{"formula": "NbCo2SbS2", "sg": "Pmn21", "case": "(100) surface, 5.4 Å film", "xc": "GGA-PBEsol", "mean distance to the nearest neighbour [Å]": 2.208, "distance between the film's outermost nuclei [Å]": 4.581, "shortest distance between two atoms [Å]": 2.102}
{"formula": "fcc Al(111)", "case": "14.0-Å-thick slab", "xc": "DFT-LDA", "work function [eV]": 4.16, "lab value": "work function = 4.3 eV (single crystal, (111) face)"}
{"formula": "cotunnite-type BaH2(001)", "case": "3.9-Å-thick slab", "xc": "GGA-PBE", "electron affinity [eV]": 1.26}
{"formula": "tetragonal ZrAl3(100)", "case": "6.0-Å-thick slab", "xc": "GGA-PBEsol", "surface energy [J/m²]": 1.88}
{"formula": "TaW3Se4Te4", "sg": "P3m1", "xc": "r²SCAN+rVV10", "lattice constant a [Å]": 3.455, "lattice constant c [Å]": 27.26}
{"formula": "Nb2C", "case": "film with its surfaces parallel to the (10-10) planes, ~8 Å thick, outermost Nb replaced by Ta", "xc": "DFT-LDA", "density of states within about 0.2 eV of the Fermi level [states/eV per atom]": 0.932}
{"formula": "SrNi2Ge2(100)", "sg": "I4/mmm", "case": "12.4-Å-thick slab", "xc": "GGA-PBEsol", "work function [eV]": 3.92}
{"formula": "HfZr3N4", "sg": "P-1", "case": "C_N (site 5 of 5), 1-in-16 replacement", "xc": "r²SCAN", "density of states within about 0.4 eV of the Fermi level [states/eV per atom]": 0.301}